Computed values

Calculations on an O atom (bonded to 4 Zn; 3.01 Å from the defect) at an O vacancy (charge +2; the missing O was bonded to 3 In and 1 Zn; nearest metals In at 2.2 Å, In at 2.4 Å, Zn at 2.5 Å, In at 2.5 Å and Zn at 3.1 Å) in amorphous InGaZnO4 with r²SCAN (remark: such values missed their lab check; a learned potential made the glass) yield a quadrupole coupling C_Q of ¹⁷O of 3.27 MHz and a field-gradient asymmetry η of 0.41.